Calculated properties

1. NbAlCl₈ (space group Cmcm): r2SCAN+rVV10 energy above the convex hull 20 meV per atom, cohesive energy Ec 3.77 eV/atom, density 2.52 g/cm^3
2. ZrCoGe (space group Pnma): r2SCAN C44 97.3 GPa, C55 94.4 GPa, C66 88.2 GPa
3. C₂₁H₁₅NO₈ (space group P1): r2SCAN with spin–orbit coupling valence-band spin-splitting energy 0.00 meV, spin splitting of the conduction band 0.00 meV
4. Pt₃Co₂Fe (space group Cmmm): r2SCAN Fermi-level DOS including spin-orbit effects 0.54 per eV per atom, atomisation energy per atom including spin-orbit effects 5.09 eV/atom
5. Mg₂Fr₃F₇ (space group I4/mmm): HSE06 computed energy gap 7.48 eV
6. Ir₄LaGe₆ (space group I4̄2m): r2SCAN N(EF) 0.20 per eV per atom
7. Zr₈ZnN₄ (space group I4/m): r2SCAN ε″ (interband, 3 eV) 11, ε″ (interband, 5 eV) 7.9
8. InBeCl₃ (space group C2/m): r2SCAN+rVV10 shortest Be–Cl distance 1.98 Å, shortest In–Cl distance 3.10 Å
9. C17H14BrNO4 (space group P-1): r2SCAN+rVV10 N-site Vzz -6.00 ×10²¹ V/m², N quadrupolar asymmetry parameter ηQ 0.27, magnitude of the N quadrupole coupling constant 2.97 MHz, highest zero-field quadrupole resonance frequency of the N nuclei 2.42 MHz, Br-site Vzz 73.5 ×10²¹ V/m², Br quadrupolar asymmetry parameter ηQ 0.08
10. Pt₄La₄Ca (space group I4/m): r2SCAN lanthanum 5d occupation number per atom 2.1, EF-referenced center of mass of the occupied La 5d partial DOS -2.72 eV, lanthanum 4f occupation number per atom 0.2, EF-referenced center of mass of the occupied La 4f partial DOS -2.69 eV, platinum 5d occupation number per atom 9.0, EF-referenced center of mass of the occupied Pt 5d partial DOS -3.52 eV
11. Tl4SiSe4 (space group C2/c): r2SCAN with spin–orbit coupling valence-band spin-splitting energy 0.00 meV, valence-band linear Rashba/Dresselhaus spin-splitting coefficient 0.00 eV Å, spin splitting of the conduction band 0.00 meV, conduction-band spin-splitting coefficient α 0.00 eV Å
12. C₁₀H₁₅Cl₂N₃Zn (space group P1̄): HSE06 computed minimum direct band gap 3.73 eV, computed band gap including spin-orbit coupling 3.71 eV
13. Ag₂PtPdBa₆ (space group P2₁/c): r2SCAN heat of formation -0.43 eV/atom
14. Pu₃CeRb₄S₈ (space group R3̄m): r2SCAN+rVV10 VB1–VB2 splitting in the spin channel of the VBM 0.49 eV, energy distance to the opposite-spin VBM 2.18 eV
15. GdRb₂CsF₆ (space group C2/m): r2SCAN gadolinium 4f occupation number per atom 7.1, gadolinium 4f band centre (filled states only, valence band top at zero) -0.66 eV, fluorine 2p occupation number per atom 5.7, fluorine 2p band centre (filled states only, valence band top at zero) -1.42 eV
16. Rb4Y3PuO8 (space group R-3m): r2SCAN heat of formation -2.88 eV/atom
17. PtThSi (space group I4₁md): r2SCAN 400–700 nm absorption cross section per volume of a sphere in water in the small-particle limit 14 μm²/μm³, 700–1350 nm absorption cross section per volume of a sphere in water in the small-particle limit 7.2 μm²/μm³
18. ZnNi₃La₂Si₄ (space group P4̄m2): r2SCAN zinc 3d occupation number per atom 9.9, EF-referenced center of mass of the occupied Zn 3d partial DOS -7.64 eV, silicon 3p occupation number per atom 3.1, EF-referenced center of mass of the occupied Si 3p partial DOS -3.19 eV
19. BiGa₂P (space group I4̄2d): r2SCAN+rVV10 Ga-site Vzz -2.97 ×10²¹ V/m², Ga quadrupolar asymmetry parameter ηQ 0.70, magnitude of the Ga quadrupole coupling constant 12.3 MHz, highest zero-field quadrupole resonance frequency of the Ga nuclei 6.64 MHz, Bi-site Vzz -1.89 ×10²¹ V/m², Bi quadrupolar asymmetry parameter ηQ 0.00
20. TiSbS₂ (space group C2/c): r2SCAN shortest Ti–S distance 2.42 Å, shortest Sb–S distance 2.77 Å
21. Pd₃IrBa₂Sb₄ (space group P4̄m2): r2SCAN ε1 at 633 nm -2.2, absorptive part ε2 of the complex permittivity for 633 nm light 9.4
22. Rb3LaPm2S6 (space group C2/m): r2SCAN+rVV10 shifted to the HSE06 gap n(589 nm, E ⊥ ab) 2.16, refractive index along the b axis at 589 nm 2.29, RI at 589 nm (along a) 2.29
23. SnY₆S₅ (space group C2/m): r2SCAN L* value 62, redness (a*) -2, CIELAB yellow-blue coordinate b* -3, CIELAB chroma 3
24. ScCoAsH (space group P4/nmm): HSE06 computed energy gap 0.00 eV
25. CeKRb₂F₆ (space group P2₁/c): r2SCAN+U cerium 4f occupation number per atom 1.2, cerium 4f band centre (filled states only, valence band top at zero) -0.50 eV, fluorine 2p occupation number per atom 5.6, fluorine 2p band centre (filled states only, valence band top at zero) -5.28 eV
26. Rh₃HfSc₂ (space group P4/mmm): r2SCAN N(EF) 0.66 per eV per atom
27. Co₆Y₁₂Sb (space group Im3̄): r2SCAN antimony 5p occupation number per atom 3.9, EF-referenced center of mass of the occupied Sb 5p partial DOS -3.09 eV
28. Cr3FePd12 (space group P4/mmm): r2SCAN Fe-site Vzz -1.09 ×10²¹ V/m², Fe quadrupolar asymmetry parameter ηQ 0.00
29. Na₂H₄Te₂O₇ (space group P1̄): r2SCAN shear modulus 15.5 GPa, Young's modulus 37.7 GPa, Poisson coefficient 0.22, density 3.56 g/cm^3, K 20.2 GPa, universal elastic anisotropy (AU) 1.2
30. Ru₆NbTa₅ (space group Immm): r2SCAN reflectance at a wavelength of 450 nm 59 %, reflectance at a wavelength of 550 nm 56 %, reflectance at a wavelength of 633 nm 56 %, reflectance at a wavelength of 650 nm 57 %
31. GdRuC2 (space group Cmcm): r2SCAN magnetisation μ0M 1.51 T, spin polarisation at the Fermi level 1 %
32. Al₃NiY₃Ge₂ (space group P6̄2m): r2SCAN germanium 4s occupation number per atom 1.3, EF-referenced center of mass of the occupied Ge 4s partial DOS -9.13 eV, germanium 4p occupation number per atom 3.0, EF-referenced center of mass of the occupied Ge 4p partial DOS -3.00 eV